Simulation summary

ωB97X-D3(BJ) run on the gas-phase ligand exchange NbH3Cp2 + AlCl3 → NbH3CpCl + AlCpCl2 finished: Nb-C distance (reacting bond in the first reactant) = 2.37 Å, Nb-C Mayer bond order (reacting bond in the first reactant) = 2.02, Hirshfeld charge on the Nb in the first reactant = 0.41 e, Al-Cl distance (reacting bond in the second reactant) = 2.07 Å, Al-Cl Mayer bond order (reacting bond in the second reactant) = 1.27, Hirshfeld charge on the Al in the second reactant = 0.54 e
ωB97X-D3(BJ) run on transition state of the gas-phase protolysis NbCp(CO)4 + CH3OH → Nb(CH3O)(CO)4 + CpH, via the spin-singlet route finished: Nb-C distance (breaking bond) = 2.60 Å, Nb-C Mayer bond order (breaking bond) = 0.86, H-O distance (breaking bond) = 1.32 Å, H-O Mayer bond order (breaking bond) = 0.30, Nb-O distance (forming bond) = 2.08 Å, Nb-O Mayer bond order (forming bond) = 0.50